{"formula": "reaction Rh(acac)(cod)* → Rh(CH3C(O)CHC(CH2)O)(cod)* + H* on Rh(111) precovered with 15.9 Zn per nm²", "case": "1.57 nm² cell, acac: acetylacetonate, cod: 1,5-cyclooctadiene", "xc": "rev-vdW-DF2", "breaking C-H bond distance at the TS [Å]": 2.01, "magnitude of the imaginary vibrational wavenumber at the saddle point, slab kept rigid [cm^-1]": 158, "Q_ads^TS (Bader, net) [e]": -0.80, "ZPE difference between transition state and initial state [eV]": -0.21}